{"compound": "gaseous BCl2(NiPr2)", "system": "name: dichloro(diisopropylamino)borane", "method": "B2GP-PLYP-D3(BJ)//ωB97X-D3(BJ)", "remark": "not checked against measurements; the ion is at best metastable; a dipole-bound anion wouldn't show in this basis", "electron affinity (adiabatic) [eV]": -0.61}
{"compound": "gaseous TaOF", "system": "name: fluorooxotantalum", "method": "CCSD(T)//ωB97X-D3(BJ)", "remark": "not checked against measurements; lacks much of the ion's spin-orbit lowering", "electron affinity (adiabatic) [eV]": 1.69}
{"compound": "gaseous AuCl(PH3)", "system": "name: chloro(phosphine)gold", "method": "CCSD(T)//ωB97X-D3(BJ)", "remark": "not checked against measurements; the ion may have a lower form; this method's vertical and adiabatic electronic energies are in an impossible order, so at least one is poor", "electron affinity (adiabatic) [eV]": 0.23}
{"compound": "gaseous CuCl(NCMe)", "system": "name: (acetonitrile)chlorocopper", "method": "CCSD(T)//ωB97X-D3(BJ)", "remark": "not checked against measurements; the ion may have a lower form", "adiabatic electron affinity EA_ad (anion undergoes rearrangement) [eV]": 0.46}
{"compound": "gaseous AlMe2(hmds)", "system": "name: (bis(trimethylsilyl)amido)dimethylaluminium", "method": "r2SCAN-D4//ωB97X-D3(BJ)", "remark": "not checked against measurements; the ion is at best metastable", "electron affinity (adiabatic) [eV]": 0.13, "anion vertical electron detachment energy (VEDE) [eV]": 1.23}
{"compound": "gaseous TaCl2(OH)", "system": "name: dichloro(hydroxo)tantalum", "method": "B2GP-PLYP-D3(BJ)//ωB97X-D3(BJ)", "remark": "not checked against measurements; a ground state's spin is unsure", "adiabatic electron affinity EA_ad (anion undergoes rearrangement) [eV]": 0.97}
{"compound": "gaseous AuCl3", "system": "name: gold trichloride", "method": "ωB97M-V//ωB97X-D3(BJ)", "electron affinity (adiabatic) [eV]": 4.61}
{"compound": "gaseous Fe(cod)", "system": "name: (1,5-cyclooctadiene)iron", "method": "B2GP-PLYP-D3(BJ)//ωB97X-D3(BJ)", "remark": "not checked against measurements; a ground state's spin is unsure; more diffuse functions might bind the anion more", "electron affinity (adiabatic) [eV]": 0.06, "anion vertical electron detachment energy (VEDE) [eV]": 0.10}
{"compound": "gaseous BCl(AsH3)", "system": "name: (arsine)chloroboron", "method": "PBE0-D3(BJ)//ωB97X-D3(BJ)", "remark": "not checked against measurements; the neutral has a lower form; this method's vertical and adiabatic electronic energies are in an impossible order, so at least one is poor", "adiabatic electron affinity EA_ad (anion undergoes rearrangement) [eV]": 3.41}
{"compound": "gaseous HfO", "system": "name: hafnium monoxide", "method": "CCSD(T)//ωB97X-D3(BJ)", "remark": "includes a large, rough spin-orbit shift", "electron affinity (adiabatic) [eV]": 0.58}
{"compound": "gaseous MoCl4(NCMe)2", "system": "name: bis(acetonitrile)tetrachloromolybdenum", "method": "B2GP-PLYP-D3(BJ)//ωB97X-D3(BJ)", "remark": "not checked against measurements; the ion may have a lower form", "electron affinity (adiabatic) [eV]": 2.47}
{"compound": "gaseous CoCp(thf)", "system": "name: (cyclopentadienyl)(tetrahydrofuran)cobalt", "method": "r2SCAN-D4//ωB97X-D3(BJ)", "remark": "not checked against measurements; the ion is at best metastable; a dipole-bound anion wouldn't show in this basis", "adiabatic electron affinity (anion is a weakly bound complex of fragments) [eV]": -0.14}
{"compound": "gaseous TiCl3(OAc)", "system": "name: (acetato)trichlorotitanium", "method": "ωB97M-V//ωB97X-D3(BJ)", "remark": "not checked against measurements; unsure, as CCSD(T) disagrees", "electron affinity (adiabatic) [eV]": 2.90, "anion vertical electron detachment energy (VEDE) [eV]": 3.38}
{"compound": "gaseous AsMe(tBu)", "system": "name: (tert-butyl)(methyl)arsenic", "method": "ωB97M-V//ωB97X-D3(BJ)", "remark": "not checked against measurements", "electron affinity (adiabatic) [eV]": 0.84}
{"compound": "gaseous SbH(NEtMe)2", "system": "name: bis(ethylmethylamido)hydridoantimony", "method": "PBE0-D3(BJ)//ωB97X-D3(BJ)", "remark": "not checked against measurements; the ion is at best metastable", "electron affinity (adiabatic) [eV]": 0.09, "anion vertical electron detachment energy (VEDE) [eV]": 1.26}
{"compound": "gaseous MoCp2", "system": "name: bis(cyclopentadienyl)molybdenum", "method": "r2SCAN-D4//ωB97X-D3(BJ)", "electron affinity (adiabatic) [eV]": 0.50}